2D SnS (monolayer, SnS prototype), at -1% biaxial strain, uniform polarization reversal at fixed lattice, s is the path length over all atoms; r2SCAN+rVV10 (remark: not checked against measurements); energy change from the start of the path to s = 0.13 Å 19.0 meV per 4-atom cell; energy change from the start of the path to s = 0.27 Å 60.6 meV per 4-atom cell; energy change from the start of the path to s = 0.41 Å 79.3 meV per 4-atom cell; energy change from the start of the path to s = 0.54 Å 71.0 meV per 4-atom cell; energy change from the start of the path to s = 0.68 Å 64.1 meV per 4-atom cell